Calculated properties

At the r2SCAN level, a slab model of the (001) surface of CaMgF4 (about 8 Å thick (on the ordered crystal's own axes), with Cl for the outermost F) shows an E_vac − E_CBM of 1.87 eV.
According to r²SCAN+rVV10, a sheet of GeTe (space group P212121) (2 layers) has a VBM depth below vacuum of 4.91 eV.